First-principles data

We ran PBEsol on Hf<sub>2</sub>AlB<sub>6</sub> in P6/mmm and found that its C<sub>33</sub> is 386.6 GPa, its C<sub>44</sub> is 189.6 GPa, its ν<sub>VRH</sub> is 0.182, its v<sub>L</sub> (polycrystal) is 7.493 km s⁻¹, its aggregate shear-wave velocity V<sub>S</sub> is 4.670 km s⁻¹ and its elastic Debye temperature θ<sub>D</sub> is 728.1 K.
We ran r2SCAN on KNa<sub>2</sub>Au<sub>3</sub>P<sub>2</sub> in R-3m and found that its C<sub>33</sub> is 70.10 GPa, its C<sub>44</sub> is 16.41 GPa, its ν<sub>VRH</sub> is 0.343, its v<sub>L</sub> (polycrystal) is 2.782 km s⁻¹, its aggregate shear-wave velocity V<sub>S</sub> is 1.360 km s⁻¹ and its elastic Debye temperature θ<sub>D</sub> is 158.8 K.
When TaW<sub>3</sub>Mo<sub>2</sub> in P4/mmm is calculated with r2SCAN, the C<sub>33</sub> is 499.9 GPa, the C<sub>44</sub> is 115.3 GPa, the ν<sub>VRH</sub> is 0.294, the v<sub>L</sub> (polycrystal) is 5.402 km s⁻¹, the aggregate shear-wave velocity V<sub>S</sub> is 2.919 km s⁻¹ and the elastic Debye temperature θ<sub>D</sub> is 384.1 K.
When Sr<sub>4</sub>CaAl<sub>9</sub> in R-3m is calculated with HSE06, the C<sub>33</sub> is 96.54 GPa, the C<sub>44</sub> is 29.75 GPa and the ν<sub>VRH</sub> is 0.204.
We ran PBEsol on IrRh<sub>4</sub>Al<sub>5</sub> in P4/mmm and found that its C<sub>33</sub> is 341.1 GPa, its C<sub>44</sub> is 121.7 GPa, its ν<sub>VRH</sub> is 0.285, its v<sub>L</sub> (polycrystal) is 6.269 km s⁻¹, its aggregate shear-wave velocity V<sub>S</sub> is 3.435 km s⁻¹ and its elastic Debye temperature θ<sub>D</sub> is 482.9 K.
We ran PBEsol on WPd<sub>12</sub>Sn<sub>3</sub> in P4/mmm and found that its C<sub>33</sub> is 261.9 GPa, its C<sub>44</sub> is 82.88 GPa and its ν<sub>VRH</sub> is 0.329.
We ran PBEsol on Pt<sub>3</sub>B<sub>2</sub> in R-3c and found that its C<sub>33</sub> is 278.8 GPa, its C<sub>44</sub> is 138.4 GPa, its ν<sub>VRH</sub> is 0.348, its v<sub>L</sub> (polycrystal) is 4.818 km s⁻¹, its aggregate shear-wave velocity V<sub>S</sub> is 2.326 km s⁻¹ and its elastic Debye temperature θ<sub>D</sub> is 339.2 K.
When VZrCN in R-3m is calculated with PBEsol, the C<sub>33</sub> is 469.2 GPa, the C<sub>44</sub> is 143.5 GPa, the ν<sub>VRH</sub> is 0.268, the v<sub>L</sub> (polycrystal) is 8.494 km s⁻¹, the aggregate shear-wave velocity V<sub>S</sub> is 4.779 km s⁻¹ and the elastic Debye temperature θ<sub>D</sub> is 725.4 K.
When AgInGeO4 in I-4 is calculated with PBEsol, the C<sub>33</sub> is 56.02 GPa, the C<sub>44</sub> is 15.74 GPa, the ν<sub>VRH</sub> is 0.409, the v<sub>L</sub> (polycrystal) is 3.845 km s⁻¹, the aggregate shear-wave velocity V<sub>S</sub> is 1.510 km s⁻¹ and the elastic Debye temperature θ<sub>D</sub> is 201.3 K.
We ran PBEsol on Nb<sub>4</sub>VGe<sub>3</sub> in I4/mcm and found that its C<sub>33</sub> is 353.1 GPa, its C<sub>44</sub> is 89.57 GPa, its ν<sub>VRH</sub> is 0.266, its v<sub>L</sub> (polycrystal) is 6.359 km s⁻¹, its aggregate shear-wave velocity V<sub>S</sub> is 3.592 km s⁻¹ and its elastic Debye temperature θ<sub>D</sub> is 475.2 K.
When Sc<sub>4</sub>AgZn<sub>5</sub> in P4/mmm is calculated with PBEsol, the C<sub>33</sub> is 126.0 GPa, the C<sub>44</sub> is 69.92 GPa, the ν<sub>VRH</sub> is 0.274, the v<sub>L</sub> (polycrystal) is 5.052 km s⁻¹, the aggregate shear-wave velocity V<sub>S</sub> is 2.819 km s⁻¹ and the elastic Debye temperature θ<sub>D</sub> is 360.9 K.
When HfAgGe2 in P4/nmm is calculated with PBEsol, the C<sub>33</sub> is 173.9 GPa, the C<sub>44</sub> is 70.97 GPa, the ν<sub>VRH</sub> is 0.276, the v<sub>L</sub> (polycrystal) is 4.530 km s⁻¹, the aggregate shear-wave velocity V<sub>S</sub> is 2.521 km s⁻¹ and the elastic Debye temperature θ<sub>D</sub> is 323.2 K.
When CaRuRhAs2 in I-4m2 is calculated with PBEsol, the C<sub>33</sub> is 93.53 GPa, the C<sub>44</sub> is 36.40 GPa, the ν<sub>VRH</sub> is 0.290, the v<sub>L</sub> (polycrystal) is 4.663 km s⁻¹, the aggregate shear-wave velocity V<sub>S</sub> is 2.534 km s⁻¹ and the elastic Debye temperature θ<sub>D</sub> is 322.8 K.
We ran PBEsol on BaLa<sub>2</sub>Zn<sub>3</sub> in P4/mmm and found that its C<sub>33</sub> is 63.45 GPa, its C<sub>44</sub> is 29.52 GPa, its ν<sub>VRH</sub> is 0.257, its v<sub>L</sub> (polycrystal) is 3.407 km s⁻¹, its aggregate shear-wave velocity V<sub>S</sub> is 1.948 km s⁻¹ and its elastic Debye temperature θ<sub>D</sub> is 214.6 K.
When Pb5S4Se in I4/m is calculated with PBEsol, the C<sub>33</sub> is 146.9 GPa, the C<sub>44</sub> is 18.93 GPa, the ν<sub>VRH</sub> is 0.269, the v<sub>L</sub> (polycrystal) is 3.592 km s⁻¹, the aggregate shear-wave velocity V<sub>S</sub> is 2.019 km s⁻¹ and the elastic Debye temperature θ<sub>D</sub> is 225.1 K.
We ran PBEsol on Hf<sub>2</sub>Cu<sub>2</sub>Ga in P4/mbm and found that its C<sub>33</sub> is 176.3 GPa, its C<sub>44</sub> is 89.56 GPa, its ν<sub>VRH</sub> is 0.316, its v<sub>L</sub> (polycrystal) is 4.430 km s⁻¹, its aggregate shear-wave velocity V<sub>S</sub> is 2.297 km s⁻¹ and its elastic Debye temperature θ<sub>D</sub> is 303.0 K.